We ran r²SCAN on MgSr4O5 (space group I4/mmm, no. 139) and found that its hole conductivity effective mass (directional harmonic mean) is 1.094 m0.

When CdMgSi2P4 (space group I-4, no. 82) is calculated with DFT-LDA, the hole conductivity effective mass (directional harmonic mean) is 0.340 m0.